Simulation summary

When perovskite SrTiO3 with 2 interstitial H and 1 Sr vacancy in 8 formula units (lowest arrangement found, stress-free, space group Pm) is calculated with r2SCAN+rVV10 (remark: not checked against measurements), the effective coordination number of Ti is 5.5, the maximum atomic displacement of Ti relative to its ideal position is 0.17 Å, the maximum atomic displacement of O relative to its ideal position is 0.43 Å, the average bond length at the H sites is 0.967 Å, the min. H bond length is 0.967 Å and the effective coordination number of H is 1.
We ran r2SCAN+rVV10 on rutile TiO₂ with 2 Ti replaced by Al and 1 oxygen vacancy in a supercell of 8 formula units ((110) layer lattice-matched by strain to RuO₂, lowest in energy of the arrangements tried, Cm space group) (remark: not checked against measurements) and found that its effective coordination number of Ti is 5.1, its maximum atomic displacement of Ti relative to its ideal position is 0.43 Å and its maximum atomic displacement of O relative to its ideal position is 0.28 Å.
When HfO₂:Ti (12.5 cat%) in the monoclinic P21/c phase (coherent with the (001) plane of the polar phase at 0% biaxial strain, in its own most stable orientation, one SQS supercell (Hf₂₈Ti₄O₆₄)) is calculated with r2SCAN+rVV10, the effective coordination number of Ti is 6.0, the d_mean(Ti), bond length is 2.019 Å, the effective coordination number of Hf is 6.8, the d_mean(Hf), bond length is 2.122 Å, the effective coordination number of O is 3.4 and the d_mean(O), bond length is 2.108 Å.
When Ruddlesden-Popper Sr4Ti3O10 with 1 Sn for Ti in 2 formula units (stress-free, space group C2/m) is calculated with r2SCAN+rVV10 (remark: not checked against measurements), the effective coordination number of Ti is 6, the maximum atomic displacement of Ti relative to its ideal position is 0.09 Å, the average bond length at the Sn sites is 2.035 Å, the min. Sn bond length is 2.033 Å, the effective coordination number of Sn is 6 and the maximum atomic displacement of Sn relative to its ideal position is 0.00 Å.